Calculated properties

bare β-Mo2N(001), MoCl5 adsorbed, 1.44 nm² periodic slab model
functional: r²SCAN+rVV10
remark: r2SCAN+rVV10's magnetism here may be an artefact; the slab has a lower form
shortest distance from the molecule's Cl to the surface's Mo: 2.42 Å
elongation of the molecule's most stretched Mo-Cl bond on adsorption: 9 %
net Bader charge of the adsorbed molecule: -1.52 e

Mo native oxide, modeled as a-MoO3 with 4.1 OH/nm², HfCl4 adsorbed on a full inhibitor layer of ethanol (bound by EtOH + OH* → C2H5O* + H2O; 3.4 per nm²), less one molecule per cell,, 1.46 nm² periodic slab model
functional: r²SCAN+rVV10
remark: one patch of a glass that a learned potential made
shortest distance from the molecule's Cl to the surface's Mo: 2.49 Å
shortest distance from the molecule's Hf to the surface's O: 2.08 Å
height of the precursor's Hf above the undisturbed layer's top heavy atom: -0.8 Å
net Bader charge of the adsorbed molecule: 0.04 e